DFT results

In4Ga2As3Sb3 in P3m1; r²SCAN; minimum optical phonon frequency ω_min at the Γ point (imaginary modes negative) 25.82 cm-1
MoVW2 in F-43m; WC; mean atomic volume 15.0 A^3/atom
NaLaAuAs in F-43m; r²SCAN; lattice thermal conductivity at 300 K, averaged over x, y and z 1.029 W m⁻¹ K⁻¹; isotopically pure lattice thermal conductivity κ_pure at 300 K, averaged over x, y and z 1.029 W m⁻¹ K⁻¹
Au2Ag3 in I4/mmm, pressurized to 3 GPa; r²SCAN; a-axis length 3.392 Å; c 14.88 Å; mass density 13.91 g/cc; average nearest-neighbor distance ⟨d_NN⟩ 2.822 Å; average distance from the Ag site to its first coordination shell 2.966 Å
Zr2Ta2AgAu in P4mm; EAM (force field) (remark: doubtful: it relaxed to a cell whose proportions differ from the given one's by over 8%); maximum zone-centre vibrational frequency of the computational cell 179.7 cm-1; mixing energy relative to ZrTaAg and ZrTaAu in the P4/nmm structure -4.533 meV per atom
Pb5Ge4Si3 in P3m1; GGA-PBEsol; ΔE_f 0.33 eV per atom
CdMg4S2Se3 in Imm2; AM05; theoretical minimum direct band gap 2.077 eV
ZrAu in Cmcm, on the lattice of ZrRh; GGA-PBEsol; electronic DOS in a window of about ±0.2 eV centered on the Fermi energy 0.951 states/eV per atom; ⟨v_F⟩ 2.708 10⁵ m/s; intraband plasma frequency ω_p (isotropic average) 3.894 eV; directionally averaged resistivity–mean free path product 11.32 10⁻¹⁶ Ω m²
BaMgAg2 in R-3m; PET-OMat-S (machine-learned potential); minimum optical phonon frequency ω_min at the Γ point (imaginary modes negative) 61.40 cm-1
Zn2NH in R-3m; GGA-PBEsol; mean atomic volume 9.8 A^3/atom
Rh2CdGa3 in Fmmm; r²SCAN (remark: without LO-TO splitting); highest Γ-point phonon frequency 291 cm-1
Mn3FeAl4 in P4/mmm, (110) plane strained biaxially by +3%, remaining dimensions unchanged; SevenNet-0 (machine-learned potential) (remark: without LO-TO splitting); highest Γ-point phonon frequency 255 cm-1